| formula | system | theory | remark | isotropic hyperfine parameter a for In-115 [MHz] | smallest-magnitude principal value of the ¹¹⁵In hyperfine tensor [MHz] | principal value of A(¹¹⁵In) with the second-largest magnitude [MHz] | principal value of A(¹¹⁵In) with the largest magnitude [MHz] |
|---|---|---|---|---|---|---|---|
| amorphous In-Ga-Zn oxide (In:Ga:Zn = 2:3:1) | In atom (neighbours O at 2.11, 2.16, 2.17, 2.17, 2.27 and 2.36 Å; nearest metal In at 3.02 Å; 4.2 Å from the defect) at an O vacancy holding one H (charge 0; as H on metal; the missing O was bonded to 1 In and 2 Ga; nearest metals Ga at 1.7 Å, In at 2.2 Å, Ga at 2.4 Å, Ga at 3.4 Å and Ga at 3.8 Å) | LAK on r²SCAN geometries | not checked against measurements; a learned potential made the glass; the isotropic part lacks core polarization; this form is never the stable one in HSE06 | 75.3 | 72.6 | 72.8 | 80.7 |
| amorphous InGaZnO4 of low density (4.75 g/cm³) | In atom (neighbours O at 2.07, 2.14 and 2.14 Å; nearest metal In at 3.11 Å; 2.99 Å from the defect) with the most spin in its sphere at an O vacancy holding one H (charge 0; as H on metal; the missing O was bonded to 2 In and 1 Ga; nearest metals Ga at 1.8 Å, In at 2.3 Å, Zn at 2.9 Å, In at 3.0 Å and Ga at 3.1 Å) | r2SCAN meta-GGA | not checked against measurements; a learned potential made the glass; this method's Ga and In couplings were 30 to 70% too small in two measured radicals; the isotropic part lacks core polarization; this form is never the stable one in HSE06 | 7301 | 7212 | 7218 | 7474 |
| a-InGaO (In:Ga = 3:1) | In atom (neighbours O at 2.10, 2.15, 2.16, 2.19, 2.36 and 2.36 Å; nearest metal In at 3.12 Å; 4.72 Å from the defect) at an O vacancy with one H 3.2 Å away (charge 0; as H on metal; the missing O was bonded to 4 In; the metals nearest to the vacant site are In at 1.9 Å, In at 2.0 Å, In at 2.4 Å, In at 3.8 Å and In at 3.8 Å) | LAK on r²SCAN geometries | not checked against measurements; a learned potential made the glass; it may ionize in a larger cell; the isotropic part lacks core polarization; this form is never the stable one in HSE06 | 129 | 127 | 127 | 134 |
| amorphous phase of In-Ga-Zn-O with 4:2:3 cation stoichiometry | In atom (neighbours O at 2.13, 2.17, 2.19, 2.29, 2.35 and 2.44 Å; nearest metal Zn at 3.07 Å; 3.6 Å from the defect) at an O vacancy holding one H (charge 0; as H on metal; the missing O was bonded to 1 In, 1 Ga and 2 Zn; nearest metals Zn at 1.8 Å, Ga at 1.9 Å, Zn at 2.1 Å, In at 2.6 Å and Zn at 3.3 Å) | LAK on r²SCAN geometries | not checked against measurements; a learned potential made the glass; it may ionize in a larger cell; the isotropic part lacks core polarization; this form is never the stable one in HSE06 | 157 | 154 | 155 | 162 |
| amorphous phase of In-Ga-Zn-O with 4:1:1 cation stoichiometry | In atom (neighbours O at 2.11, 2.12, 2.14, 2.19, 2.24 and 2.38 Å; nearest metal In at 3.13 Å; 4.39 Å from the defect) at an O vacancy with one H 2.0 Å away (charge 0; as H on metal; the missing O was bonded to 3 In and 1 Zn; the metals nearest to the vacant site are In at 1.9 Å, Ga at 1.9 Å, In at 2.5 Å, In at 3.0 Å and Zn at 3.0 Å) | LAK on r²SCAN geometries | not checked against measurements; a learned potential made the glass; the structure isn't a minimum in HSE06; it may ionize in a larger cell; the isotropic part lacks core polarization; this form is never the stable one in HSE06 | 23.7 | 22.9 | 23.2 | 24.8 |
| amorphous phase of In-Ga-Zn-O with 1:2:1 cation stoichiometry | In atom (neighbours O at 2.13, 2.14, 2.14, 2.15, 2.21 and 2.45 Å; nearest metal Zn at 3.02 Å; 3.59 Å from the defect) at an O vacancy (charge +1; the missing O was bonded to 3 Ga; nearest metals Ga at 1.8 Å, Ga at 1.9 Å, Ga at 2.2 Å, Zn at 2.8 Å and Ga at 3.5 Å) | LAK on r²SCAN geometries | not checked against measurements; a learned potential made the glass; the isotropic part lacks core polarization; this form is never the stable one in HSE06 | 50.8 | 47.7 | 48.3 | 56.5 |